Calculations on monoclinic MgCd<sub>2</sub>PbSSe<sub>3</sub> in Pm with DFT-PBEsol yield a lowest optical phonon at the zone centre (negative if imaginary) of 28.88 cm⁻¹, a mean electronic relative permittivity of 7.417 and a long-wavelength refractive index (mean over directions) of 2.724.
With DFT-r2SCAN, we obtain for beta-TaNO in P2<sub>1</sub>/c (+1.6% biaxial strain in the (010) plane) a lowest optical phonon at the zone centre (negative if imaginary) of 125.7 cm⁻¹, a mean electronic relative permittivity of 7.867 and a long-wavelength refractive index (mean over directions) of 2.805.
Calculations on tetragonal Y<sub>2</sub>ZrP<sub>3</sub> in I4/mmm (+1% biaxial strain in the (001) plane) with DFT-PBEsol yield a lowest optical phonon at the zone centre (negative if imaginary) of 103.4 cm⁻¹.
With GFN1-xTB (tight binding), we obtain for hexagonal Ti<sub>6</sub>SeO<sub>5</sub> in P-62m (+2% biaxial strain in the (10-10) plane, other dimensions held) a lowest optical phonon at the zone centre (negative if imaginary) of -146.9 cm⁻¹.
Calculations on tetragonal Cs<sub>2</sub>SeCl<sub>4</sub>Br<sub>2</sub> in I4/mmm (-3% biaxial strain in the (001) plane) with DFT-r2SCAN yield a lowest optical phonon at the zone centre (negative if imaginary) of 40.58 cm⁻¹, a mean electronic relative permittivity of 3.565, a long-wavelength refractive index (mean over directions) of 1.888 and a birefringence (extraordinary less ordinary index) of 0.108.
With PET-OMat-S (machine-learned potential), we obtain for monoclinic Cu<sub>2</sub>MgSiSe<sub>2</sub>Te<sub>2</sub> in C2 a lowest optical phonon at the zone centre (negative if imaginary) of 47.74 cm⁻¹.
Calculations on tetragonal Mg<sub>5</sub>STe<sub>4</sub> in I-4m2 with r²SCAN+D3(BJ) yield a lowest optical phonon at the zone centre (negative if imaginary) of 41.59 cm⁻¹, a mean electronic relative permittivity of 4.840, a long-wavelength refractive index (mean over directions) of 2.200 and a birefringence (extraordinary less ordinary index) of 0.014.
With rVV10, we obtain for TaZr2Se6 in P-3m1 a lowest optical phonon at the zone centre (negative if imaginary) of 21.25 cm⁻¹.
Calculations on cubic BaSrAuSb in F-43m with DFT (LDA) yield a lowest optical phonon at the zone centre (negative if imaginary) of 44.64 cm⁻¹.
Calculations on rhombohedral CdIn<sub>2</sub>HfO<sub>6</sub> in R3 with MACE-MPA-0 (machine-learned potential) yield a lowest optical phonon at the zone centre (negative if imaginary) of 97.50 cm⁻¹.
With DFT-r2SCAN, we obtain for monoclinic ZnBr<sub>3</sub> in C2 a lowest optical phonon at the zone centre (negative if imaginary) of 34.83 cm⁻¹, a mean electronic relative permittivity of 3.525 and a long-wavelength refractive index (mean over directions) of 1.877.
Calculations on tetragonal NbW<sub>2</sub>Pd<sub>3</sub> in P4/mmm with PET-OMat-S (machine-learned potential) yield a lowest optical phonon at the zone centre (negative if imaginary) of 69.55 cm⁻¹.
Calculations on tetragonal InGaAl2N4 in No. 121 (+1.2% equibiaxial strain in (001)) with DFT-r2SCAN yield a lowest optical phonon at the zone centre (negative if imaginary) of 176.7 cm⁻¹.
Calculations on Cd2HgZn3S6 in P3m1 with DFT-r2SCAN yield a lowest optical phonon at the zone centre (negative if imaginary) of 22.79 cm⁻¹.
With DFT-PBEsol, we obtain for orthorhombic Sc<sub>2</sub>Cd in Cmcm a lowest optical phonon at the zone centre (negative if imaginary) of 46.10 cm⁻¹.
With PET-MAD-S 1.6 (machine-learned potential), we obtain for tetragonal Sr<sub>2</sub>Ca<sub>2</sub>Bi<sub>2</sub>S in I4/mmm (-4.5% uniaxial strain along [001]) a lowest optical phonon at the zone centre (negative if imaginary) of 39.75 cm⁻¹.
With HSE12s, we obtain for orthorhombic BaSrAlGe in Amm2 a lowest optical phonon at the zone centre (negative if imaginary) of 80.55 cm⁻¹.
With PET-OMAD-S (machine-learned potential), we obtain for SnC5Si2 in I-4 a lowest optical phonon at the zone centre (negative if imaginary) of 255.7 cm⁻¹.
With DFT-PBEsol, we obtain for L12 TiRh<sub>3</sub> (-3% uniaxial strain along [001]) a lowest optical phonon at the zone centre (negative if imaginary) of 167.5 cm⁻¹.
Calculations on LaNiAgGa in R3m (on the lattice of LaNiCuGa) with DFT-HSE06 yield a lowest optical phonon at the zone centre (negative if imaginary) of 96.49 cm⁻¹.
Calculations on MgHf2Au3 in P4/mmm (at 7.5 GPa) with PET-OMat-S (machine-learned potential) yield a lowest optical phonon at the zone centre (negative if imaginary) of 56.62 cm⁻¹.
With Stillinger-Weber (force field), we obtain for rhombohedral Hg<sub>5</sub>S<sub>3</sub>Te<sub>2</sub> in R3m a lowest optical phonon at the zone centre (negative if imaginary) of 25.49 cm⁻¹.
Calculations on tetragonal cupric oxide (CuO) in P4<sub>2</sub>/mmc (-2.4% uniaxial strain along [100]) with DFT-PBEsol yield a lowest optical phonon at the zone centre (negative if imaginary) of 169.2 cm⁻¹.
With DFT-PBEsol, we obtain for monoclinic La<sub>2</sub>LuAlO<sub>6</sub> in P2<sub>1</sub>/c (on the lattice of La2LuScO6) a lowest optical phonon at the zone centre (negative if imaginary) of 72.75 cm⁻¹, a mean electronic relative permittivity of 4.737 and a long-wavelength refractive index (mean over directions) of 2.176.